Within DFT-PBEsol, a neutral arsenic-on-phosphorus antisite defect (next to 4 Ga) in As1 Ga1 In1 P1 [P-4m2, No. 115] (relative to the pure elements, supercell of 32 atoms) is found to have a formation energy E_f of 0.08 eV.
A germanium atom occupying a nitrogen lattice site in As2 Ga4 N1 Sb1 [I-42m, No. 121] (site fraction 1/4) was studied in DFT-r2SCAN, where its theoretical highest occupied to lowest unoccupied eigenvalue gap equals 0.000 eV.
Cu1 Ga2 Pt1 Sr1 [P4/nmm, No. 129] was studied in PET-OMat-S (machine-learned potential), where its heat of formation equals -0.59 eV atom⁻¹.
Within PET-MAD-S 1.6 (machine-learned potential), Lu1 Si1 [P21/m, No. 11] is found to have a volume of 19.7 Å³ per atom.
Within DFT-HSE06, the (110) surface of Rh5NiAl4 [P4/mmm] (6.3 Å film) (remark: doubtful: it includes the strain energy of another functional's geometry) is found to have a surface energy of 2.06 J/m^2.
A two-dimensional crystal of Mo1 Te4 V1 [Cm, No. 8] (3-layer slab) was studied in vdW-DF2, where its near-Fermi-level density of states (DOS, window half-width ≈ 0.2 eV) equals 0.513 states/eV per atom.
A ruthenium atom occupying a tantalum lattice site in 2H-TaSe2 [P63/mmc, No. 194] (site fraction 1/8) was studied in r²SCAN+D3(BJ) (remark: doubtful: the cells may be in different spin or electronic states, so their differences needn't come from the stated change), where its energy of substitution equals 0.59 eV.
A neutral La vacancy (15-fold site) in La3Cu3Al [P21/m] (28-atom cell, from the pure elements) was studied in DFT-r2SCAN, where its formation energy E_f equals 2.11 eV.
Within DFT-r2SCAN, a neutral P-on-In antisite (site 2 of 4) in In4Al3P6As [R3m] (42-atom cell) is found to have a theoretical widest gap in the density of states around E_F of 0.380 eV and a theoretical highest occupied to lowest unoccupied eigenvalue gap of 0.380 eV.
Br1 Cs2 N3(100) surface [P4/mbm, No. 127] (6.3 Å thick) was studied in DFT-HSE06, where its ionisation energy equals 5.76 eV.
Within DFT-PBEsol, a cobalt atom occupying an aluminum lattice site (6-fold site) in Al3 Pt2 [P-3m1, No. 164] (site fraction 1/18) is found to have a near-Fermi-level density of states (DOS, window half-width ≈ 0.4 eV) of 0.323 states/eV per atom, an electron spin polarization in an energy window around E_F of -28.91 %, a net spin magnetization integrated over the cell of 2.173 μB and a maximum spin magnetic moment on a single atom of 1.791 μB.
The (001) surface of Sn3Se4 [C2/m] (6.2 Å film) was studied in TM, where its theoretical smallest valence-to-conduction band gap at the same k-point equals 1.083 eV.